Computed values

Formula, Symmetry, System, Theory, Calculated band gap [eV]
RbLiCu₂Br₄, #23, -, HSEsol, 3.48
AlZrZn2, P4/mmm, -, HSE, 0.00
NbRu₂Cu, #225, -, WC, 0.00
CdSiPSb, #24, fixed CdSiPAs cell, HSE, 1.07
NbRu, P4/nmm, -, HSE, 0.00
H₄SnNI₃, #146, -, sX-LDA, 1.16
HfTeHI, #8, -, HSE06+D3, 2.02
YCuZn4, R3m, -, r²SCAN, 0.00